{"formula": "Ta2MoN3", "sg": "P-6m2", "xc": "r2SCAN", "remark": "doubtful: it includes the strain energy of another functional's geometry", "E_f [eV/atom]": -1.01}
{"formula": "GaAlN₂", "sg": "P4/mmm, No. 123", "xc": "revPBE+D3(BJ)", "atomic volume [Å3/atom]": 8.8}
{"formula": "cubic Mg₂Ge", "case": "P = 4.5 GPa", "xc": "PBEsol", "remark": "without LO-TO splitting", "top zone-centre optical mode [1/cm]": 279}
{"formula": "VRuSi", "sg": "F-43m", "xc": "PET-OMAD-S (machine-learned potential)", "atomic volume [Å3/atom]": 15.0}
{"formula": "rock-salt HfC", "xc": "PBEsol", "polycrystalline Poisson's ratio ν (Hill average)": 0.200, "polycrystalline P-wave velocity [km s⁻¹]": 6.278, "shear sound speed (polycrystalline) [km s⁻¹]": 3.844, "Debye temperature (elastic) [K]": 548.6, "expt.": "Poisson's ratio = 0.166 (ceramic), Debye temperature = 549 K (NaCl type, calorimetric)"}
{"formula": "zinc-blende AlAs", "sg": "F-43m", "case": "+4.5% uniaxial strain along [001], other dimensions held", "xc": "LAK", "wavenumber of the lowest-lying optical phonon at the Brillouin zone centre (negative if imaginary) [1/cm]": 344.2}
{"formula": "CdCuP", "sg": "P63/mmc", "xc": "PBEsol", "wavenumber of the lowest-lying optical phonon at the Brillouin zone centre (negative if imaginary) [1/cm]": -48.77}
{"formula": "Li7Zn", "sg": "P-6m2", "xc": "PET-OMAD-S (machine-learned potential)", "atomic volume [Å3/atom]": 17.6}